DFT results

[transition-state theory on HSE06-D3(BJ)//r2SCAN+rVV10] clean Si(001)-2×1, reaction B2H6(g) → BH3* + BH3* (dissociative adsorption; the two halves go to opposite ends of two neighbouring dimers) at whichever two nearby dimer atoms give the lowest path (bare Si and bare Si), 2.36 nm² cell (remark: r2SCAN+rVV10 missed its lab check on barriers): base-10 logarithm of the per-site rate (s⁻¹, per free site) of barrier crossing from the gas at 1 Torr and 400 °C = 3.0, base-10 logarithm of the per-site rate (s⁻¹, per free site) of barrier crossing from the gas at 1 Torr and 600 °C = 2.8, base-10 logarithm of the per-site rate (s⁻¹, per free site) of barrier crossing from the gas at 1 Torr and 800 °C = 2.8, base-10 logarithm of the per-site rate (s⁻¹, per free site) of barrier crossing from the gas at 1 Torr and 1000 °C = 2.8, common logarithm of the rate constant in s⁻¹ for going from an intermediate over the barrier at 400 °C = 7.6, common logarithm of the rate constant in s⁻¹ for going from an intermediate over the barrier at 600 °C = 8.9